First-principles data

TaVO5 (Pm, no. 6), at 3 GPa
functional: LDA
remark: doubtful
electron effective mass: 0.95 electron masses

ZrGeSi2O8 (P2/m), +2% biaxial strain in the (100) plane, other dimensions held
functional: r2SCAN
electron effective mass: 0.61 electron masses

PtP2SnSe6 (C2, no. 5)
functional: rev-vdW-DF2
electron effective mass: 0.54 electron masses

ferroelectric orthorhombic hafnium(IV) oxide, +3% shear strain between [100] and [010]
functional: PBEsol
electron effective mass: 1.80 electron masses

WMo3S6Se2 (P3m1, no. 156)
functional: PBE+D3(BJ)
electron effective mass: 0.68 electron masses

HfZr2SiO8 (I-4, no. 82), at 5 GPa
functional: WC
remark: doubtful
electron effective mass: 2.58 electron masses

GeSi4C5 (P3m1, no. 156), +1% biaxial strain in the (0001) plane
functional: PBE+D3
electron effective mass: 0.34 electron masses

Ba2HfPbO6 (P4/mmm, no. 123), +1.2% uniaxial strain along [001]
functional: r²SCAN+SOC
electron effective mass: 0.21 electron masses

PbZrO2Se (P4mm, no. 99), +2% biaxial strain in the (100) plane
functional: PBE
remark: doubtful
electron effective mass: 0.53 electron masses

Ga2PCl (P-6m2, no. 187)
functional: GLLB-SC
electron effective mass: 0.55 electron masses

SnGeSb4Te8, 2D sheet, +2% uniaxial strain along a shortest lattice vector
functional: rev-vdW-DF2
electron effective mass: 0.11 electron masses

Mo4Se3S5 (Cm, no. 8), -1.2% biaxial strain in the (100) plane
functional: PBE+D3(BJ)
remark: doubtful
electron effective mass: 0.51 electron masses